Simulation summary

spinel Hf3N4 was studied in PBEsol, where its effective mass of electrons equals 0.25 m_0.
Within PBEsol, Pb8 S3 Se5 [Pm, #6] ((001) plane strained biaxially by +1.6%, remaining dimensions unchanged) is found to have an effective mass of electrons of 0.12 m_0.
Within PBEsol, Cs2LiInCl6 [P4/mmm] (+1.6% biaxial strain in the (001) plane) (remark: doubtful: the differences between the cells may be largely numerical noise or rounding) is found to have an effective mass of electrons of 0.61 m_0.
Within PBEsol, Ga5P2As2Sb [I-4m2] is found to have an effective mass of electrons of 0.05 m_0.
Mo4 S1 Se7 [Pm, #6] (under uniaxial strain of -1.2% in the [100] direction) was studied in rVV10 (remark: doubtful), where its effective mass of electrons equals 0.50 m_0.
Within PBEsol, 10H-ZnS ((0001) plane strained biaxially by +1.6%) is found to have an effective mass of electrons of 0.16 m_0. As measured, unstrained ZnS (phase not stated) has an electron mass of 0.28 m_e (at Γ).
Within PBEsol, Cd1 S1 Se1 Zn1 [P3m1, #156] (with the lattice vectors of MgZnSSe) is found to have an effective mass of electrons of 0.11 m_0.
Within LDA+SOC, Ca1 Se1 Te1 Zn1 [P3m1, #156] is found to have an effective mass of electrons of 0.11 m_0.
O6 Pb2 Sn1 Ti1 [P4/mmm, #123] was studied in PBE+rVV10L (remark: doubtful), where its effective mass of electrons equals 0.73 m_0.
Within LDA, B2 N1 P1 [P-6m2, #187] (P = 1 GPa) is found to have an effective mass of electrons of 0.08 m_0.
YIn2GaO6 [R3] (+2% uniaxial strain along [1-100]) was studied in PBE, where its effective mass of electrons equals 0.25 m_0.
GaAl5N6 [P31m] was studied in PBE, where its effective mass of electrons equals 0.28 m_0.
Mg1 O2 Sn1 [P21/m, #11] was studied in PBE+D3(BJ), where its effective mass of electrons equals 0.63 m_0.
Al1 Ga1 In2 Se6 [P1, #1] (with the lattice vectors of In2AlGaS6) was studied in mBJ, where its effective mass of electrons equals 0.23 m_0.
Within PBEsol, Al4 As3 P1 [Pmm2, #25] is found to have an effective mass of electrons of 0.30 m_0.
Bi1 Cl4 Cu1 [C2/m, #12] was studied in PBE+D3(BJ), where its effective mass of electrons equals 0.70 m_0.
A two-dimensional crystal of Bi1 Br4 Li1 (isotropic in-plane strain of -0.5%) was studied in LDA, where its effective mass of electrons equals 0.37 m_0.
Within PBE, Hf1 O6 Sr2 Ti1 [Fm-3m, #225] ((111) plane strained biaxially by +1.6%) is found to have an effective mass of electrons of 0.65 m_0.
Within r²SCAN, Al1 K1 O6 Zr2 [Amm2, #38] is found to have an effective mass of electrons of 0.62 m_0.
As2 B5 P3 [R3m, #160] was studied in PBEsol, where its effective mass of electrons equals 0.30 m_0.
Mo1 S1 Se3 W1 [P3m1, #156] ((0001) plane strained biaxially by +1.5%) was studied in PBE+D3(BJ) (remark: doubtful), where its effective mass of electrons equals 0.66 m_0.
Within AM05, half-Heusler ThPtSn is found to have an effective mass of electrons of 0.31 m_0.
Within PBEsol, Pb2HfTiO6 [Amm2] (remark: doubtful) is found to have an effective mass of electrons of 0.30 m_0.
In2 N3 Y1 [P-3m1, #164] was studied in PBE, where its effective mass of electrons equals 0.14 m_0.
Within LDA, Mo2 S3 Se5 W2 [P3m1, #156] ((0001) plane strained biaxially by -3%) is found to have an effective mass of electrons of 0.45 m_0.
Within AM05, O2 Sc2 Se1 [I4/mmm, #139] is found to have an effective mass of electrons of 3.15 m_0.
Cs1 F2 Na1 [R-3m, #166] ((0001) plane strained biaxially by +1%) was studied in r²SCAN, where its effective mass of electrons equals 0.45 m_0.
Al2 Hf1 O6 Sr1 [R32, #155] (P = 8 GPa) was studied in LDA, where its effective mass of electrons equals 0.79 m_0.
Within PBE, Cd1 Mg1 Te2 [R3m, #160] ((0001) plane strained biaxially by -3%, remaining dimensions unchanged) is found to have an effective mass of electrons of 0.12 m_0.
Ca2 Cd2 Hg1 Mg1 O6 [Cm, #8] was studied in PBEsol, where its effective mass of electrons equals 0.27 m_0.
Within r²SCAN, Pb3Ta2O8 [C2] is found to have an effective mass of electrons of 0.80 m_0.
Ba1 Hf2 O6 Sr1 [P4/mmm, #123] (under uniaxial strain of +2.4% in the [110] direction) was studied in PBEsol, where its effective mass of electrons equals 0.47 m_0.